Formula	Case	Theory	Remark	Hf 4f7/2 XPS chemical shift relative to hafnium bonded to 3 N and 5 C in gaseous cyclopentadienyl tris(dimethylamino)hafnium [eV]	Initial-state part of the Hf 4f7/2 shift (relative to Hf bonded to 3 N and 5 C in gaseous HfCp(NMe2)3) [eV]	Final-state (screening) part of the Hf 4f7/2 shift (relative to Hf bonded to 3 N and 5 C in gaseous HfCp(NMe2)3) [eV]
hydroxylated m-HfO2(-111) with terminal and bridging OH coverages of 2.3 and 2.3 nm⁻²	Hf atom (in C6H18HfN3; bonded to 3 N, and to 2 O of the surface) of the adsorbed product of the step O-H* + HfCp(NMe2)3 → O-Hf(NMe2)3* + CpH, adsorbed at an areal density of 0.76/nm²	r2SCAN ΔSCF on r2SCAN+rVV10 geometries	not checked against measurements; the product may have lower forms; less sure for a transition metal in a compound	0.16	0.90	-0.74